First-principles data

Measurements on As4 Se4 (amorphous) find an optical gap of 2.0 eV (approximate). As4 Se4 (space group P2_1/c) was studied in an optimally tuned hybrid with spin-orbit coupling, where its theoretical energy band gap equals 2.1 eV.

Zr5RuSb2 (zirconium ruthenium antimonide) (space group Pbcn) was studied in GGA-PBEsol, where its density equals 7.96 g/cm³, its energy relative to competing phases equals 55 meV/atom and its Fermi-level density of states equals 0.90 per eV per atom.